{"compound": "gas-phase ligand exchange MoO2(acac)2 + SiH2Cl2 → MoO2(acac)Cl + SiH2ClOC(CH3)(CHC(CH3)(O))", "system": "acac: acetylacetonate", "method": "transition-state theory with Eckart tunneling on r2SCAN-D4//ωB97X-D3(BJ)", "remark": "not checked against measurements; part of the path wasn't followed, so the barrier may be higher", "log10 of the rate constant in cm³ molecule⁻¹ s⁻¹ (100 °C, high-pressure limit)": -28.1, "log10 of the rate constant in cm³ molecule⁻¹ s⁻¹ (200 °C, high-pressure limit)": -25.6, "log10 of the rate constant in cm³ molecule⁻¹ s⁻¹ (300 °C, high-pressure limit)": -23.9, "log10 of the rate constant in cm³ molecule⁻¹ s⁻¹ (400 °C, high-pressure limit)": -22.6}
{"compound": "WO3 in non-crystalline form", "system": "reaction W-O + H2S → W-SH + H-O of one molecule with one W-O bond, lowest value found among bonds of this type", "method": "rev-vdW-DF2 on r2SCAN+rVV10 geometries", "remark": "barely checked against measurements; a learned potential made the glass; its cells are open ones, with large voids; probably about 0.2 eV too low, to judge by coupled cluster on molecules; the search is unsure in glasses with a metal; the attacked bond doesn't fully break", "transition-state energy (relative to the free gas and the empty glass) [eV]": -0.21}
{"compound": "iPrOH adsorbed on aminated monoclinic HfO2(001), with 3.8 bridging NH2 and 3.8 bridging OH per nm²", "system": "undissociated, 0.95 molecules/nm²", "method": "r2SCAN+rVV10", "remark": "not checked against measurements; the surface is metastable, as it has a lower form", "adsorption energy (negative if bound) [eV]": -1.15}
{"compound": "adsorbate-free rutile-type GeO2(110)", "system": "ordered monolayer of the carboxylic acid C9H18O2 (R-COOH → RCOO* + H*, R = octyl, H* on a surface anion)", "method": "r2SCAN+rVV10 on rev-vdW-DF2 geometries", "remark": "this kind of calculation missed its lab check; sensitive to the slab's thickness; at one density or more, protons moved, so the layer isn't quite the equation's product", "packing density with the lowest energy per molecule (out of 2.8, 3.74 and 4.2) [molecules/nm²]": 2.80}
{"compound": "amorphous InGaZnO_x (In/Ga/Zn molar ratio 2/3/1)", "system": "O atom (bonded to 2 In and 1 Ga; to 2 In and 2 Ga without the defect; 3.09 Å from the defect) at interstitial H (charge -1; as a hydroxyl; nearest metals Ga at 2.3 Å, Ga at 2.3 Å, Ga at 2.7 Å, In at 2.8 Å and In at 2.9 Å)", "method": "DFT (r2SCAN)", "remark": "not checked against measurements; a learned potential made the glass; metals trap two of the electrons, and in HSE06 such forms are almost never as stable as charge +1; without the cell's charged background, about 0.2 eV higher per unit of positive charge; with the core hole its sign may differ", "initial-state O 1s binding-energy shift (relative to its element's mean in the defect-free film) [eV]": -0.11, "initial-state O 1s binding-energy shift (relative to the same atom without the defect) [eV]": -0.41}
{"compound": "α-cristobalite SiO2(101) with 4.9 NH2 per nm²", "system": "etch step (*O)3Si(NH2) + HCl(g) → (*O)2SiCl(NH2) + *OH (HCl breaking the Si-O back bond), 1.63 nm² cell", "method": "transition-state theory on HSE06-D3(BJ)//r2SCAN+rVV10 with a ωB97M-V cluster correction", "remark": "r2SCAN+rVV10 missed its lab check on barriers; a higher saddle may lie on the way; a proton is already shared or passed in the adsorbed state; the surface is metastable, as it has a lower form", "log10 of the rate constant of crossing the barrier in s⁻¹ (from the adsorbed state, 25 °C)": -17.9, "log10 of the rate constant of crossing the barrier in s⁻¹ (from the adsorbed state, 250 °C)": -4.8, "log10 of the rate constant of crossing the barrier in s⁻¹ (from the adsorbed state, 600 °C)": 2.2}
{"compound": "C", "space_group": "Fd-3m", "system": "Al on C's site next to interstitial C, charge -2, Cs symmetry, local vibrational mode: the 4th highest of 5 found about its light atoms, mostly of atoms other than the defect's C", "method": "DFT (r2SCAN)", "remark": "the defect has a further local mode, which wasn't calculated", "share of the mode's kinetic energy (on a C 1.32 Å from the defect's C)": 0.39, "share of the mode's kinetic energy (on a nearby C, the highest in share of 3 such)": 0.25, "share of the mode's kinetic energy (on a nearby C, the 2nd highest in share of 3 such)": 0.14, "share of the mode's kinetic energy (on a C 1.39 Å from the defect's C)": 0.07, "share of the mode's kinetic energy (on a nearby C, the 3rd highest in share of 3 such)": 0.06}
{"compound": "aqueous cleavage of the Si-O bond of Si(NH2)2(OH)-OSiH3 (a cluster model of silicon oxynitride) by HO2⁻ (keeping its O-O bond)", "system": "3 added explicit waters, c(etchant) = 1 mol/L, associative path instead of the lowest path located", "method": "PBE0-D3(BJ)/SMD//B3LYP-D4", "remark": "this method missed its lab check", "Gibbs energy barrier at 25 °C (largest rise from the reactants or any minimum reached first) [kJ/mol]": 56.0}
{"compound": "BP:Ge (F-43m, [Ge] = 1.3×10²¹ cm⁻³, 3.12% of the P sublattice)", "system": "non-SOC calculation, ordered array of neutral impurities, host at its undoped r2SCAN lattice constants", "method": "HSE06 on r2SCAN geometries", "remark": "not checked against measurements", "shift on doping of the lowest level into which the valence band edge splits [eV]": -1.123, "spectral weight of the lowest level into which the valence band edge splits [%]": 7, "shift on doping of the second-lowest level into which the valence band edge splits [eV]": 0.235, "spectral weight of the second-lowest level into which the valence band edge splits [%]": 92}
{"compound": "otherwise H-covered 3C-SiC(001)-2×1", "system": "reaction SiH4(g) → SiH3* + H* (dissociative adsorption) at the two atoms of one dimer (bare Si and bare Si), 1.52 nm² cell", "method": "transition-state theory on RPBE//r2SCAN+rVV10", "remark": "r2SCAN+rVV10 missed its lab check on barriers", "log10 of the rate of crossing the barrier in s⁻¹ (from the gas at 1 Torr, per free site, 1100 °C)": 1.7, "log10 of the rate of crossing the barrier in s⁻¹ (from the gas at 1 Torr, per free site, 1350 °C)": 2.0, "log10 of the rate of crossing the barrier in s⁻¹ (from the gas at 1 Torr, per free site, 1600 °C)": 2.3}
{"compound": "amorphous In2O3", "system": "O atom (bonded to 3 In; 3.66 Å from the defect) at interstitial H (charge +1; as a hydroxyl; nearest metals In at 2.4 Å, In at 2.7 Å, In at 2.8 Å, In at 2.9 Å and In at 3.7 Å)", "method": "DFT (r2SCAN)", "remark": "not checked against measurements; a learned potential made the glass; without the cell's charged background, about 0.2 eV higher per unit of positive charge; with the core hole its sign may differ", "initial-state O 1s binding-energy shift (relative to its element's mean in the defect-free film) [eV]": -0.69, "initial-state O 1s binding-energy shift (relative to the same atom without the defect) [eV]": 0.02}
{"compound": "α-Al2O3", "space_group": "R-3c", "system": "Zr on Al's site next to interstitial H, charge +1, spin 1/2, about C1 symmetry, nucleus: O with 1 H at 1.59 Å and 4 Al at 1.90 to 2.04 Å, 1.59 Å from the atom with the most spin", "method": "DD-PBE0 on HSE06 geometries", "remark": "this charge is never the stable one", "isotropic ¹⁷O hyperfine coupling a [MHz]": -95.9, "axial ¹⁷O hyperfine coupling b (A∥ = a + 2b) [MHz]": -27.2, "quadrupole coupling eQVzz/h of ¹⁷O [MHz]": 1.65, "net spin on the atom (in its Voronoi cell) [electrons]": 0.159}